amorphous oxide of Ga and Zn in the atomic ratio 1:2, O atom (bonded to 1 Ga and 2 Zn; 3.33 Å from the defect) at an O vacancy holding one H (charge -1; as H on metal; the missing O was bonded to 4 Zn; nearest metals Zn at 1.8 Å, Zn at 1.8 Å, Zn at 2.0 Å, Zn at 2.2 Å and Ga at 3.1 Å) / HSE06 on r2SCAN geometries (remark: such values missed their lab check; a learned potential made the glass; it may ionize in a larger cell; metals trap two of the electrons, and in HSE06 such forms are almost never as stable as charge +1) / quadrupole coupling C_Q of ¹⁷O: 3.11 MHz
amorphous oxide of In and Zn in the atomic ratio 5:1, O atom (bonded to 4 In; 3.48 Å from the defect) at interstitial H (charge -1; as a hydroxyl; nearest metals Zn at 2.5 Å, In at 2.7 Å, In at 2.9 Å, In at 2.9 Å and In at 3.1 Å) / HSE06 on r2SCAN geometries (remark: such values missed their lab check; a learned potential made the glass; it may ionize in a larger cell; metals trap two of the electrons, and in HSE06 such forms are almost never as stable as charge +1; includes a lasting rearrangement of the glass) / quadrupole coupling C_Q of ¹⁷O: -2.54 MHz
diamond cubic Si in Fd-3m, S on Si's site next to Sb on Si's site, charge 0, spin 1/2, about C3v symmetry, nucleus: Si with 4 Si at 2.36 to 2.37 Å, 5.87 Å from the atom with the most spin, mean of 6 alike / r2SCAN on HSE06 geometries (remark: the cell is far too small for this state) / net spin on the atom (in its Voronoi cell): 0.008 electrons
4H-SiC in P63mc, No. 186, B_C-P_Si complex, 4H polytype, charge 0, C3v symmetry, atom: the defect's P, with 3 C and 1 B as neighbours / DFT (r2SCAN) / on-site force constant (stiffest axis, with all other atoms held): 31.8 eV/Å² / on-site force constant (middle axis, with all other atoms held): 27.9 eV/Å² / on-site force constant (softest axis, with all other atoms held): 27.6 eV/Å²
NbB2 in P6/mmm, No. 191, oxygen trapped by the boron vacancy, O next to 1 B / r2SCAN+rVV10 on rescaled r2SCAN geometries (remark: not checked against measurements; the real crystal is probably full of vacancies, unlike this ideal one) / binding energy of interstitial O to the vacancy (positive if they attract, without zero-point energy): 1.03 eV / binding energy of interstitial O to the vacancy (positive if they attract, with zero-point energy from r2SCAN): 1.08 eV
non-crystalline In–Ga–Zn oxide with [In]:[Ga]:[Zn] = 4:2:3, O atom (bonded to 1 In, 1 Ga and 1 Zn; 2.85 Å from the defect) at an O vacancy (charge 0; the missing O was bonded to 1 In, 1 Ga and 2 Zn; nearest metals Ga at 1.5 Å, Zn at 1.7 Å, Zn at 2.1 Å, In at 2.4 Å and Zn at 3.4 Å) / LAK on r2SCAN geometries (remark: such values missed their lab check; a learned potential made the glass) / quadrupole coupling C_Q of ¹⁷O: 5.28 MHz
non-crystalline In–Ga–Zn oxide with [In]:[Ga]:[Zn] = 1:4:1, Ga atom (neighbours O at 1.87, 1.87, 1.89, 2.00 and 2.26 Å; nearest metal Ga at 3.09 Å; 4.48 Å from the defect) at an O vacancy with one H 2.3 Å away (charge 0; as H on metal; the missing O was bonded to 1 In and 2 Ga; the metals nearest to the vacant site are Ga at 1.7 Å, Ga at 2.0 Å, In at 2.2 Å, Zn at 3.1 Å and Ga at 3.2 Å) / DFT (r2SCAN) (remark: a learned potential made the glass; this form is never the stable one in HSE06) / net s spin on the atom (in its PAW sphere): 0.005 electrons / net p spin on the atom (in its PAW sphere): 0.003 electrons / net d spin on the atom (in its PAW sphere): 0.001 electrons
amorphous oxide of Ga and Zn in the atomic ratio 1:1, O atom (bonded to 2 Ga and 1 Zn; 2.68 Å from the defect) at an O vacancy (charge 0; the missing O was bonded to 2 Ga and 1 Zn; nearest metals Ga at 1.2 Å, Ga at 1.6 Å, Zn at 2.1 Å, Zn at 2.8 Å and Ga at 3.2 Å) / DFT (r2SCAN) (remark: such values missed their lab check; a learned potential made the glass) / quadrupole coupling C_Q of ¹⁷O: 4.94 MHz / field-gradient asymmetry η: 0.82
water-induced Ti–O bond scission in aqueous Ti(OH)3-OTi(OH)3 (a molecular model of TiO2), no further explicit waters, etchant at 1 mol/L, hydrolysis / r2SCAN-D4/SMD//B3LYP-D4 (remark: this method missed its lab check; includes the metal's uptake of water; the metal may hold too few waters; forms with a further bridge, which can be much lower, were left out) / Gibbs energy of the reactant complex relative to the separated reactants (25 °C): -0.9 kJ/mol / Gibbs energy of the transition state relative to the separated reactants (Ti-O breaks, 25 °C): 42.6 kJ/mol / Gibbs energy of the product complex relative to the separated reactants (25 °C): 29.5 kJ/mol
gaseous Cu(nacnac)(C2H4)⁻, doublet, rearranged, anion of: (N,N'-dimethyl-2,4-pentanediiminato)(ethylene)copper / ωB97X-D3(BJ) (remark: the ion is at best metastable) / Hirshfeld charge on the Cu atom: 0.25 e / Hirshfeld spin population on the Cu atom: 0.02
gaseous TaCl5(NHMe2), name: pentachloro(dimethylamine)tantalum / G0W0@ωB97X-D3(BJ)//ωB97X-D3(BJ) (remark: not checked against measurements) / binding energy of occupied level 7 (counted from the highest, with levels of like energy grouped): 13.4 eV / binding energy of occupied level 8 (counted from the highest, with levels of like energy grouped): 13.9 eV / binding energy of occupied level 9 (counted from the highest, with levels of like energy grouped): 14.2 eV / binding energy of occupied level 10 (counted from the highest, with levels of like energy grouped): 14.5 eV / binding energy of occupied level 11 (counted from the highest, with levels of like energy grouped): 14.5 eV / binding energy of occupied level 12 (counted from the highest, with levels of like energy grouped): 15.1 eV
zinc-blende GaAs in F-43m, Be on Ga's site next to Si on Ga's site, charge 0, Cs symmetry, local vibrational mode: the 3rd highest of 6 / DFT (r2SCAN) / harmonic wavenumber: 436 cm-1 / harmonic wavenumber (64-site cell, one k-point): 428 cm-1
GaN(10-10):F,H (one F per top Ga, one H per top N) with 4.1 N nm⁻² each swapped for 3 F, reaction N(surface) + 3/2 F2(g) → 3 F(surface) + 1/2 N2(g), 0.99 nm² cell / HSE06//r2SCAN+rVV10 (remark: not checked against measurements) / mean reaction energy (from zero up to this coverage): -8.73 eV
non-crystalline In–Ga–Zn oxide with [In]:[Ga]:[Zn] = 1:2:1, Ga atom (neighbours O at 1.85, 1.92 and 1.92 Å; H at 1.53 Å; nearest metal Ga at 2.94 Å; 1.53 Å from the defect) at interstitial H (charge -1; as H on metal; nearest metals Ga at 1.5 Å, Zn at 2.3 Å, Ga at 3.1 Å, Ga at 3.2 Å and Ga at 3.2 Å) / LAK ΔSCF on r2SCAN geometries (remark: not checked against measurements; a learned potential made the glass; usually not the lowest form at this charge; without the cell's charged background, about 0.2 eV higher per unit of positive charge) / core-level Ga 2p binding-energy shift (relative to its element's mean in the defect-free film): 0.32 eV
HfO2 (amorphous) on WSe2 (monolayer), Hf atom (bonded to 1 H at 1.89 Å and 5 O at 2.04 to 2.12 Å; bonded to the added H; 5.4 Å into the amorphous HfO2 from the interface) at interstitial H (charge -1; 6.6 Å into the amorphous HfO2 from the interface) in a stack / HSE06 ΔSCF on HSE06+D3(BJ) geometries (remark: atoms' shifts narrowly missed their lab check; one small model of the interface; includes a wider rearrangement of the stack; the frozen core made Hf's shifts 21% too large in test molecules) / core-level Hf 4f binding-energy shift (relative to the same atom without the defect): -0.80 eV
hydroxylated monoclinic ZrO2(-111), with 4.5 bridging OH per nm², ordered monolayer of the aminosilane C8H21NSi (O-H* + R-SiMe2(NMe2) → O-SiMe2R* + HNMe2, R = butyl), 2.25 molecules per nm², 1 per cell / rev-vdW-DF2 (remark: includes a rearrangement of the surface) / number of gauche bonds in the tails: 0 per cell / mean number of bonds to the surface: 1 per molecule / bond length from the molecule's Si to the surface's O: 1.66 Å
rutile TiO2, clean (110) surface, ordered monolayer of the alcohol C10H5F17O (R-OH → RO* + H*, R = 1H,1H,2H,2H-perfluorodecyl, H* on a surface anion) / rev-vdW-DF2 (remark: not checked against measurements; sensitive to the slab's thickness; a small difference, which magnifies errors) / reaction energy per added molecule (on going from 2.09 to 2.61 per nm², negative if favourable): -1.2 eV
cubic BN (F-43m) doped with C on 1.56% of the B sites (1.3×10²¹ cm⁻³), periodic array of neutral dopants, at the undoped r2SCAN lattice, site symmetry 3m, no spin-orbit coupling / LAK on r2SCAN geometries (remark: not checked against measurements) / shift on doping of the lowest level into which the conduction band edge splits (minority spin): -0.360 eV / spectral weight of the lowest level into which the conduction band edge splits (minority spin): 25 % / shift on doping of the second-lowest level into which the conduction band edge splits (minority spin): 0.021 eV / spectral weight of the second-lowest level into which the conduction band edge splits (minority spin): 66 % / shift on doping of the third-lowest level into which the conduction band edge splits (minority spin): 0.784 eV / spectral weight of the third-lowest level into which the conduction band edge splits (minority spin): 8 %
CH3CH2CCHCHCHCH* → CH3CH2CCHCCHCH* + H* on Co/Si-terminated CoSi2(110) / harmonic transition-state theory on rev-vdW-DF2 (remark: this method missed its lab check on barriers) / log10 of the forward rate constant in s⁻¹ (200 °C): 9.8 / log10 of the forward rate constant in s⁻¹ (300 °C): 10.5 / log10 of the forward rate constant in s⁻¹ (400 °C): 11.0 / log10 of the backward rate constant in s⁻¹ (300 °C, per site at unit coverages): 2.8
H interstitial in amorphous In-Sn-O (In:Sn = 9:1), 153-atom sample no. 6, Fermi level at the conduction band minimum, against ½H2 / HISS (remark: a learned potential made the glass; not checked against measurements; includes a lasting rearrangement of the glass) / formation energy at the most stable site (charge -1, as a hydroxyl beside two trapped electrons): -0.07 eV
non-crystalline In–Ga–Zn oxide with [In]:[Ga]:[Zn] = 2:1:2, O atom (bonded to 1 In, 1 Ga and 1 Zn at 1.80 to 2.05 Å), defect-free, quenched sample 7 / HSE06 on r2SCAN geometries (remark: such values missed their lab check; a learned potential made the glass) / quadrupole coupling C_Q of ¹⁷O: 5.09 MHz
TaB2 in P6/mmm, No. 191, C_i center, another low site, C next to 2 B, 1.03 Å from the nearest ideal B site / DFT (r2SCAN) (remark: the real crystal is probably full of vacancies, unlike this ideal one) / shortest C-B distance: 1.50 Å
HCOOH adsorbed on Ru(0001) precovered with 1.3 (Cp) per nm², 1.59 nm² cell / rev-vdW-DF2 / net Bader charge on the adsorbate: -0.11 e / work function change on adsorption: -0.28 eV / highest harmonic wavenumber of the adsorbate: 2982 cm-1
N_O near the a-Al2O3/a-InGaZn4O7 interface, 0.3 Å into the amorphous Al2O3 from interface 1 / DFT (r2SCAN) (remark: one site in one model; the glass itself may hold the carrier; the same calculation in HSE06 missed its lab check) / transition level above valence band of amorphous InGaZn4O7 (+1/-1): 0.34 eV